When Zr-site Bi in HfZrO₄ (space group P1̄) (ordered alloy) is calculated with DFT-HSE06, the r_min(Bi–O), charge state q = +1 is 2.06 Å, the Bi off-site displacement, q = +1 is 0.04 Å, the r_min(Bi–O), charge state q = -1 is 2.16 Å and the Bi off-site displacement, q = -1 is 0.08 Å.